Simulation summary

r2SCAN+rVV10 gives CsCuHfSe3 in P21/m a net moment of 0.0 μB per atom.